Simulation summary

fragmentation of adsorbed Mo(CO)3 into Mo(CO)2 and CO adspecies on Si-terminated Mo3Si(110) by rev-vdW-DF2 (remark: an earlier saddle may be higher) -> Mo-O distance in the transition state (breaking bond) 2.77 Å, magnitude of the transition state's imaginary frequency (rigid slab) 64 cm-1, net Bader charge on the adsorbate in the transition state -0.37 e, zero-point correction to the forward barrier -0.03 eV